Simulation summary

compound  symmetry  case  theory  result
SrPdAuSi2  I-4m2  ε = +2.4% along [110], all other strain components zero  MACE-MPA-0 (machine-learned potential)  energy relative to the unstrained cell 3.779 meV/atom; uniaxial stress, positive in tension 2.512 GPa
CoAlGe  P4/nmm  (110) biaxial strain, ε = +2%  PET-OMat-S (machine-learned potential)  energy relative to the unstrained cell 8.788 meV/atom; mean in-plane stress, positive in tension 4.735 GPa
chalcostibite copper antimony disulfide  -  (001) biaxial strain, ε = -2.4%  r²SCAN+D3(BJ)-ATM  energy relative to the unstrained cell 8.592 meV/atom; mean in-plane stress, positive in tension -2.860 GPa
ZnPbF6  R-3  under uniaxial strain of +1% in the [1-100] direction  MACE-MPA-0 (machine-learned potential)  energy relative to the unstrained cell 0.227 meV/atom; uniaxial stress, positive in tension 0.482 GPa
wurtzite ZnTe  P63mc  +1.12% shear strain between [0001] and [1-100]  BEEF-vdW  energy relative to the unstrained cell 0.208 meV/atom; shear stress 0.196 GPa
Mg2H2O3  P-3m1  under uniaxial strain of -3% in the [11-20] direction  r²SCAN+D3(BJ)-ATM  energy relative to the unstrained cell 5.090 meV/atom; uniaxial stress, positive in tension -6.642 GPa
kesterite copper zinc tin sulfide  -  under uniaxial strain of -4.5% in the [001] direction  DFT-PBEsol  energy relative to the unstrained cell 6.252 meV/atom; uniaxial stress, positive in tension -2.168 GPa
Mg2HfZrN4  P2/m  +2.4% biaxial strain in the (010) plane  DFT-r2SCAN  energy relative to the unstrained cell 17.33 meV/atom; mean in-plane stress, positive in tension 10.08 GPa